Calculated properties

diamond (C), O-N pair (O_C–N_C), charge -1, Cs symmetry, atom: the defect's O, with 2 C as neighbours
functional: r²SCAN
Einstein frequency along the stiffest axis (all other atoms fixed): 952 cm-1
second-highest vibrational wavenumber from the single-atom partial Hessian (all other atoms frozen): 750 cm-1
ν̃_E (softest axis, all other atoms fixed): 455 cm-1

ZrSiO4 (I41/amd), vacancy of O next to interstitial H, charge -3, C1 symmetry, atom: the defect's H, with 1 Si, 2 Zr and 1 O as neighbours
functional: r²SCAN
Einstein frequency along the stiffest axis (all other atoms fixed): 1646 cm-1
second-highest vibrational wavenumber from the single-atom partial Hessian (all other atoms frozen): 1219 cm-1
ν̃_E (softest axis, all other atoms fixed): 680 cm-1

2H-WS₂, H-N pair (Hᵢ–N_S), 2H polytype, at the measured lattice, charge 0, C3v symmetry, atom: the defect's H, with 1 N as neighbours
functional: r²SCAN
Einstein frequency along the stiffest axis (all other atoms fixed): 3348 cm-1
second-highest vibrational wavenumber from the single-atom partial Hessian (all other atoms frozen): 877 cm-1
ν̃_E (softest axis, all other atoms fixed): 870 cm-1

Si₂N₂O (Cmc2₁, No. 36), P-B pair (P_Si–B_Si), charge 0, C1 symmetry, atom: the defect's P, with 1 O and 3 N as neighbours
functional: r²SCAN
Einstein frequency along the stiffest axis (all other atoms fixed): 818 cm-1
second-highest vibrational wavenumber from the single-atom partial Hessian (all other atoms frozen): 609 cm-1
ν̃_E (softest axis, all other atoms fixed): 595 cm-1

4H-SiC, F-C pair (Fᵢ–Cᵢ), 4H polytype, charge -2, Cs symmetry, atom: the defect's C, with 1 C and 3 Si as neighbours
functional: r²SCAN
remark: further local modes may be missing
Einstein frequency along the stiffest axis (all other atoms fixed): 1031 cm-1
second-highest vibrational wavenumber from the single-atom partial Hessian (all other atoms frozen): 724 cm-1
ν̃_E (softest axis, all other atoms fixed): 575 cm-1

zincblende GaP, vacancy-N pair (V_P–N_P), charge +3, Cs symmetry, atom: the defect's N, with 4 Ga as neighbours
functional: r²SCAN
Einstein frequency along the stiffest axis (all other atoms fixed): 542 cm-1
second-highest vibrational wavenumber from the single-atom partial Hessian (all other atoms frozen): 462 cm-1
ν̃_E (softest axis, all other atoms fixed): 415 cm-1

monoclinic HfO2 (P21/c), La on Hf's site next to Si on Hf's site, charge -1, C1 symmetry, atom: the defect's Si, with 4 O as neighbours
functional: r²SCAN
remark: the structure may be metastable in r2SCAN
Einstein frequency along the stiffest axis (all other atoms fixed): 623 cm-1
second-highest vibrational wavenumber from the single-atom partial Hessian (all other atoms frozen): 606 cm-1
ν̃_E (softest axis, all other atoms fixed): 556 cm-1

HfSiO4 (I41/amd), P on Si's site next to Ti on Hf's site, charge -3, C1 symmetry, atom: the defect's P, with 3 O and 1 Si as neighbours
functional: RPBE at r2SCAN's lattice
Einstein frequency along the stiffest axis (all other atoms fixed): 634 cm-1

alpha-Al₂O₃, La-C pair (La_Al–C_Al), charge 0, C1 symmetry, atom: the defect's C, with 3 O as neighbours
functional: r²SCAN
Einstein frequency along the stiffest axis (all other atoms fixed): 1123 cm-1
second-highest vibrational wavenumber from the single-atom partial Hessian (all other atoms frozen): 933 cm-1
ν̃_E (softest axis, all other atoms fixed): 713 cm-1

bixbyite In2O3 (Ia-3), Si on In's site next to Si on In's site, charge +2, C1 symmetry, atom: the defect's Si with the longer distance to its nearest O, with 4 O as neighbours
functional: r²SCAN
remark: further local modes may be missing
Einstein frequency along the stiffest axis (all other atoms fixed): 607 cm-1
second-highest vibrational wavenumber from the single-atom partial Hessian (all other atoms frozen): 559 cm-1
ν̃_E (softest axis, all other atoms fixed): 511 cm-1

baddeleyite (ZrO₂), substitutional Mg impurity at the Zr site, charge -2, C1 symmetry, atom: the defect's Mg, with 7 O as neighbours
functional: r²SCAN
Einstein frequency along the stiffest axis (all other atoms fixed): 314 cm-1
second-highest vibrational wavenumber from the single-atom partial Hessian (all other atoms frozen): 282 cm-1
ν̃_E (softest axis, all other atoms fixed): 259 cm-1

zincblende SiGe, O-B pair (Oᵢ–B_Si), an ordered alloy, charge -1, C1 but nearly Cs symmetry, atom: the defect's O, with 1 Si and 1 Ge as neighbours
functional: r²SCAN
remark: the structure may be metastable in r2SCAN
Einstein frequency along the stiffest axis (all other atoms fixed): 920 cm-1
second-highest vibrational wavenumber from the single-atom partial Hessian (all other atoms frozen): 265 cm-1
ν̃_E (softest axis, all other atoms fixed): 126 cm-1

hexagonal La₂O₃, vacancy-Al pair (V_La–Al_La), charge -3, C1 but nearly Cs symmetry, atom: the defect's Al, with 4 O and 1 La as neighbours
functional: r²SCAN
Einstein frequency along the stiffest axis (all other atoms fixed): 531 cm-1
second-highest vibrational wavenumber from the single-atom partial Hessian (all other atoms frozen): 480 cm-1
ν̃_E (softest axis, all other atoms fixed): 440 cm-1

wurtzite BeO, B-B pair (B_Be–B_Be), charge 0, C1 symmetry, atom: the defect's B with the shorter distance to its nearest O, with 3 O and 1 B as neighbours
functional: r²SCAN
Einstein frequency along the stiffest axis (all other atoms fixed): 1000 cm-1
second-highest vibrational wavenumber from the single-atom partial Hessian (all other atoms frozen): 763 cm-1
ν̃_E (softest axis, all other atoms fixed): 676 cm-1

beta-Ga₂O₃, substitutional Li impurity at the Ga site, charge 0, at a 4-fold site of Ga, Cs symmetry, atom: the defect's Li, with 4 O as neighbours
functional: RPBE at r2SCAN's lattice
Einstein frequency along the stiffest axis (all other atoms fixed): 547 cm-1

zinc-blende ZnSe (F-43m), Al on Zn's site next to Li on Zn's site, charge 0, Cs symmetry, atom: the defect's Al, with 4 Se as neighbours
functional: r²SCAN
Einstein frequency along the stiffest axis (all other atoms fixed): 341 cm-1
second-highest vibrational wavenumber from the single-atom partial Hessian (all other atoms frozen): 318 cm-1
ν̃_E (softest axis, all other atoms fixed): 315 cm-1

BN (F4̄3m, No. 216), vacancy-C pair (V_N–C_N), charge 0, Cs symmetry, atom: the defect's C, with 4 B as neighbours
functional: PBEsol at r2SCAN's lattice
Einstein frequency along the stiffest axis (all other atoms fixed): 1041 cm-1

B1 MgO, O self-interstitial, charge 0, D3d symmetry, atom: the defect's O, with 1 O and 3 Mg as neighbours
functional: r²SCAN
Einstein frequency along the stiffest axis (all other atoms fixed): 826 cm-1
second-highest vibrational wavenumber from the single-atom partial Hessian (all other atoms frozen): 499 cm-1
ν̃_E (softest axis, all other atoms fixed): 496 cm-1

rhombohedral AlLaO₃, H-vacancy pair (Hᵢ–V_Al), charge -2, C1 symmetry, atom: the defect's H, with 1 O and 4 La as neighbours
functional: r²SCAN
remark: the structure changed as it relaxed
Einstein frequency along the stiffest axis (all other atoms fixed): 3385 cm-1
second-highest vibrational wavenumber from the single-atom partial Hessian (all other atoms frozen): 694 cm-1
ν̃_E (softest axis, all other atoms fixed): 674 cm-1

alpha-quartz GeO₂ (P3₁21, No. 152), P-N pair (P_Ge–N_O), charge 0, C1 symmetry, atom: the defect's P, with 1 N and 3 O as neighbours
functional: r²SCAN
Einstein frequency along the stiffest axis (all other atoms fixed): 781 cm-1
second-highest vibrational wavenumber from the single-atom partial Hessian (all other atoms frozen): 671 cm-1
ν̃_E (softest axis, all other atoms fixed): 631 cm-1

C-type Y₂O₃, O-Zr pair (Oᵢ–Zr_Y), charge -1, C1 symmetry, atom: the defect's O, with 1 Zr, 3 Y and 6 O as neighbours
functional: r²SCAN
Einstein frequency along the stiffest axis (all other atoms fixed): 552 cm-1
second-highest vibrational wavenumber from the single-atom partial Hessian (all other atoms frozen): 498 cm-1
ν̃_E (softest axis, all other atoms fixed): 419 cm-1

rutile SnO2 (P42/mnm), N on O's site next to Zn on Sn's site, charge +3, C1 symmetry, atom: the defect's N, with 2 O as neighbours
functional: r²SCAN
Einstein frequency along the stiffest axis (all other atoms fixed): 975 cm-1
second-highest vibrational wavenumber from the single-atom partial Hessian (all other atoms frozen): 947 cm-1
ν̃_E (softest axis, all other atoms fixed): 331 cm-1

ZrHfO₄ (Pc, No. 7), N-C pair (N_O–C_O), polar orthorhombic phase, Hf and Zr in alternate (001) planes, charge -1, at a 4-fold site of O and a 3-fold site of O, C1 symmetry, atom: the defect's N, with 1 C, 2 Hf, 2 Zr and 1 O as neighbours
functional: r²SCAN
Einstein frequency along the stiffest axis (all other atoms fixed): 724 cm-1
second-highest vibrational wavenumber from the single-atom partial Hessian (all other atoms frozen): 581 cm-1
ν̃_E (softest axis, all other atoms fixed): 513 cm-1

2H-AlN, Hf-C pair (Hf_Al–C_N), charge 0, C3v symmetry, atom: the defect's C, with 3 Al and 1 Hf as neighbours
functional: r²SCAN
Einstein frequency along the stiffest axis (all other atoms fixed): 772 cm-1
second-highest vibrational wavenumber from the single-atom partial Hessian (all other atoms frozen): 733 cm-1
ν̃_E (softest axis, all other atoms fixed): 731 cm-1